Ni8VSi2 (space group Immm) / DFT (r2SCAN) / magnetization M: 0.00 μB per atom
Ir2MnB2 (space group P-3m1) / DFT (r2SCAN) / enthalpy of formation: -0.24 eV/atom
AuAgF2 (space group R-3m) / r²SCAN+rVV10 / volume per atom: 14.8 Å^3/atom
ZnBaAs2O5 (space group C2/c) / DFT (r2SCAN) / D_calc: 4.64 g/cm³ / atomization energy per atom: 4.49 eV/atom
Pd2CoTe2 (space group Ibam) / DFT-PBEsol / magnetization M: 0.00 μB per atom
Na5Cd2InZr2O10 (space group C2) / hybrid DFT (HSE06) / calculated energy gap: 4.03 eV
Bi3Co (space group P2/c) / r²SCAN+rVV10 / enthalpy of formation: 0.19 eV/atom
W3HfRb2O12 (space group R-3m), (10-11) surface / r²SCAN+rVV10 / surface energy per unit area: 0.75 J m⁻²
Co3Fe5Hf2Sc2 (space group P-6m2), (10-10) surface / DFT (r2SCAN) / surface energy per unit area: 2.24 J m⁻²
TiZrO4 (space group P2/c) / DFT (r2SCAN) / enthalpy of formation: -3.48 eV/atom; vs lab value: TiZrO4 (Pbcn): formation enthalpy = -2024.1 kJ/mol (298 K)
ClF (space group P21/c) / rev-vdW-DF2 / enthalpy of formation: -0.49 eV/atom
Fe2Co3Sb (space group P-3m1) / DFT (r2SCAN) / bulk modulus: 168 GPa